When Tl(0001)/ZnO(11−20) is calculated with r²SCAN+rVV10 with HSE06 band edges, the electron barrier is -0.05 eV. When Zr0.7Al0.3O1.85/Ge is calculated with r²SCAN with hybrid band edges (remark: a learned potential made the glass; this method failed its lab check), the electron barrier is 2.388 eV and the hole barrier is 3.024 eV. When monolayer ZrNCl on HfN(100) is calculated with r²SCAN+rVV10 with HSE06 band edges (remark: this method failed a lab check: a barrier's change between two contacts, against spectra), the electron barrier is -0.229 eV and the hole barrier is 3.11 eV. We ran r²SCAN with HSE06 band edges on a ScPd3/InAlAs2(001) Schottky junction (remark: this method failed its lab check) and found that its electron barrier is 0.56 eV and its hole barrier is 0.80 eV. We ran r²SCAN+rVV10 with HSE06 band edges on a TaAs2(20-1)/Ga2AsP(100) [zincblende (110)] Schottky contact (remark: this method failed a lab check: a barrier's change between two metals on one substrate) and found that its electron barrier is 0.91 eV and its hole barrier is 0.85 eV. When As substituting for P at the Au(001)/InP(001) interface (2D concentration of 1.43×10¹⁴ atoms per cm²) is calculated with r2SCAN (remark: an idealized interface; this method failed its lab check on Si and Ge), the electron barrier is 0.35 eV and the hole barrier is 0.68 eV. We ran r²SCAN+rVV10 with HSE06 band edges on the Pt(110)/WSSe monolayer (S side down) junction (remark: this method failed a lab check: a barrier's change between two contacts, against spectra) and found that its electron barrier is 0.862 eV and its hole barrier is 1.068 eV. We ran r²SCAN+rVV10 with HSE06 band edges on Cr(110)/GaN(10−10) and found that its electron barrier is 1.20 eV. In experiments on Cr on GaN, the Schottky barrier for electrons is 0.53 eV (chemically cleaned, air-exposed surface, I-V). We ran r²SCAN+rVV10 with HSE06 band edges on Im-3m Nb(110) on F-43m AlP(110) (remark: this method failed a lab check: a barrier's change between two metals on one substrate) and found that its electron barrier is 0.48 eV and its hole barrier is 1.78 eV. We ran r²SCAN+rVV10 with HSE06 band edges on a MgAu(110)/InGaP2(112) [zincblende (110)] Schottky contact (remark: this method failed a lab check: a barrier's change between two metals on one substrate) and found that its electron barrier is 0.82 eV and its hole barrier is 0.96 eV. We ran r²SCAN+rVV10 with HSE06 band edges on an YSb(100)/Zn2SnO4(001) [spinel (100)] Schottky contact (remark: this method failed a lab check: a barrier's change between two metals on one substrate) and found that its electron barrier is 0.10 eV and its hole barrier is 2.71 eV. We ran r²SCAN+rVV10 with HSE06 band edges on a Ta2N(11-2-1)/PbO(100) Schottky contact (remark: this method failed a lab check: a barrier's change between two metals on one substrate) and found that its electron barrier is 0.20 eV and its hole barrier is 2.70 eV. We ran r2SCAN on Zn in place of In at the interface of TiN(001) on InP(001) (1.43×10¹⁴ per cm²) (remark: a nearly equal site gives another shift; the Fermi level reaches a band edge; an idealized interface; this method failed its lab check on Si and Ge) and found that its electron barrier is 0.70 eV and its hole barrier is 0.33 eV. When a FeSn2(100)/RbTbSe2(10-11) Schottky contact is calculated with r²SCAN+rVV10 with HSE06 band edges (remark: this method failed a lab check: a barrier's change between two metals on one substrate; 4f levels left out), the electron barrier is 0.67 eV and the hole barrier is 1.87 eV. We ran r²SCAN+rVV10 with HSE06 band edges on a NdPt2(110)/KNbO3(010) Schottky contact (remark: this method failed a lab check: a barrier's change between two metals on one substrate; 4f levels left out) and found that its electron barrier is -0.08 eV and its hole barrier is 3.37 eV. We ran r²SCAN with HSE06 band edges on an YRh2/Ge(111) Schottky junction (remark: this method failed its lab check) and found that its electron barrier is 0.43 eV and its hole barrier is 0.23 eV.